Calculated properties

Q: What does revTPSS give for a 2D sheet of ordered ScSbS0.5Te2.5 (remark: doubtful)?
A: The ionization potential is 5.2 eV.